Calculated properties

According to r2SCAN+rVV10, PtSn2S5Se (space group P3m1, trigonal) has an a of 3.646 angstrom, a unit cell dimension c of 17.22 angstrom, a theoretical density of 5.626 g/cm³ and a mean nearest-neighbour (NN) spacing of 2.527 angstrom.

In experiments on unstrained Sb2Se2Te (hexagonal, R-3m), a = 4.12, c = 29.5 Å (single crystal, approximate, end of single-phase solid solution range). At the r2SCAN+D3(BJ) level, Sb2Se2Te (space group R-3m, rhombohedral) (uniaxially strained by -2% along [11-20]) shows an a of 4.109 angstrom, a unit cell dimension c of 29.72 angstrom, a theoretical density of 6.146 g/cm³, a mean nearest-neighbour (NN) spacing of 2.858 angstrom, a shortest Sb–X distance (X in the first shell) of 2.790 angstrom and a longest Sb bond length in the first coordination shell of 3.138 angstrom.

At the r2SCAN level, Zr2O (space group Pnnm, orthorhombic) shows an a of 5.164 angstrom, a unit cell dimension b of 5.737 angstrom, a unit cell dimension c of 3.217 angstrom, a theoretical density of 6.915 g/cm³, a mean nearest-neighbour (NN) spacing of 2.287 angstrom and a mean Zr–neighbor distance (3 nearest neighbors) of 2.293 angstrom.

According to r2SCAN, Be2Si2P3Sb (space group C2, monoclinic) has an a of 11.74 angstrom, a unit cell dimension b of 5.286 angstrom, a unit cell dimension c of 5.296 angstrom, a theoretical density of 3.256 g/cm³, a mean nearest-neighbour (NN) spacing of 2.229 angstrom and a lattice parameter β (conventional cell) of 116.3 degrees.